{"compound": "Tl2Sn(BO3)2", "space_group": "R-3m, No. 166", "method": "r2SCAN+rVV10", "electron effective mass m* [m_e]": 0.63}
{"compound": "Tl3Y2BiS6", "space_group": "C2/m, No. 12", "method": "r2SCAN+rVV10", "electron effective mass m* [m_e]": 0.31}
{"compound": "Ti3O5(SO3)", "space_group": "P1, No. 1", "method": "r2SCAN+U", "electron effective mass m* [m_e]": 3.20}
{"compound": "EuSi2O2N2", "space_group": "P1, No. 1", "method": "r2SCAN", "electron effective mass m* [m_e]": 0.59}
{"compound": "RbBrCl4", "space_group": "P-1, No. 2", "method": "r2SCAN+rVV10", "electron effective mass m* [m_e]": 1.50}
{"compound": "CdBe2Se3", "space_group": "Fdd2, No. 43", "method": "r2SCAN", "electron effective mass m* [m_e]": 0.24}
{"compound": "CaZnH4", "space_group": "Cmcm, No. 63", "method": "r2SCAN", "electron effective mass m* [m_e]": 0.58}
{"compound": "Ba3Lu4O9", "space_group": "R32", "method": "r2SCAN", "electron effective mass m* [m_e]": 1.40}
{"compound": "Rb2ReOCl5", "space_group": "I4mm, No. 107", "method": "r2SCAN+rVV10", "electron effective mass m* [m_e]": 3.70}
{"compound": "KGeVTe3", "space_group": "P21/m", "method": "r2SCAN+rVV10", "electron effective mass m* [m_e]": 6.10}
{"compound": "Rb3Sc3TiSe8", "space_group": "R-3m, No. 166", "method": "r2SCAN+rVV10", "electron effective mass m* [m_e]": 1.70}
{"compound": "SrPdNpO6", "space_group": "P-31c, No. 163", "method": "r2SCAN", "electron effective mass m* [m_e]": 6.30}
{"compound": "C8H18N2NiP2S2", "space_group": "P21/c", "method": "r2SCAN+rVV10", "electron effective mass m* [m_e]": 11.00}
{"compound": "CsK3Cu2P2", "space_group": "Pm, No. 6", "method": "r2SCAN+rVV10", "electron effective mass m* [m_e]": 0.42}
{"compound": "RbAuO2", "space_group": "Cmcm, No. 63", "method": "r2SCAN", "electron effective mass m* [m_e]": 1.40}
{"compound": "AcZnSbO5", "space_group": "C2/c", "method": "r2SCAN", "electron effective mass m* [m_e]": 0.33}
{"compound": "RbTlS3", "space_group": "P21", "method": "r2SCAN+rVV10", "electron effective mass m* [m_e]": 0.95}
{"compound": "Cs4PCl", "space_group": "R-3m, No. 166", "method": "r2SCAN+rVV10", "electron effective mass m* [m_e]": 0.27}
{"compound": "C18H14ClNO3", "space_group": "P2_1, No. 4", "method": "r2SCAN+rVV10", "electron effective mass m* [m_e]": 31.00}
{"compound": "CaMnTi(PO4)3", "space_group": "Cc", "method": "r2SCAN+U", "electron effective mass m* [m_e]": 1.70}
{"compound": "Tl2BaPuCl8", "space_group": "P2/m, No. 10", "method": "r2SCAN+rVV10", "electron effective mass m* [m_e]": 8.60}
{"compound": "Al3BN4", "space_group": "Cm", "method": "r2SCAN", "electron effective mass m* [m_e]": 0.47}
{"compound": "NOClF4", "space_group": "I4cm, No. 108", "method": "r2SCAN+rVV10", "electron effective mass m* [m_e]": 3.20}
{"compound": "GdNHBr", "space_group": "P6_3mc, No. 186", "method": "r2SCAN+rVV10", "electron effective mass m* [m_e]": 29.00}